* GeBiSbSe₄, sheet: r2SCAN (remark: doubtful) valence band maximum below the vacuum level 4.88 eV
* brucite-type H₂FeO₂, sheet, 1 layer: vdW-DF valence band maximum below the vacuum level 1.74 eV
* SnSSe, sheet: PBEsol valence band maximum below the vacuum level 6.14 eV
* GeSiO4 (Pc), (010) surface, 5.1 Å film: PBE0@PBE valence band maximum below the vacuum level 10.05 eV
* PbWS4 (I41/a), (001) surface, 11.6 Å film: LDA valence band maximum below the vacuum level 6.08 eV
* wurtzite BP(101̄0) surface (No. 186), 5.5 Å film: PBE valence band maximum below the vacuum level 5.47 eV
* yttrium fluoride YF₃ (No. 164), (101̄0) face, 10.2 Å film: PBE valence band maximum below the vacuum level 8.69 eV
* α-HgI₂ (No. 137), sheet, 1 layer: r²SCAN+D3(BJ) valence band maximum below the vacuum level 6.42 eV